DFT results

Ta3VO6 (P63/mcm, hexagonal) by PBE -> density ρ 9.84 g/cm³, energy above the lowest-energy combination of other phases 111 meV atom⁻¹, E_coh per atom 7.14 eV atom⁻¹, Fermi-level density of states 0.29 per eV per atom
RhCd2H (P4/mmm, tetragonal) by r2SCAN -> density ρ 7.91 g/cm³, E_coh per atom 2.50 eV atom⁻¹, Fermi-level density of states 0.28 per eV per atom
Ag2SbF6 (F-43m), no spin by r2SCAN -> density ρ 4.21 g/cm³, E_coh per atom 3.39 eV atom⁻¹
V3Os4Si (Im-3m) by r2SCAN -> density ρ 14.63 g/cm³, energy above the lowest-energy combination of other phases 43 meV atom⁻¹, E_coh per atom 6.74 eV atom⁻¹, Fermi-level density of states 0.69 per eV per atom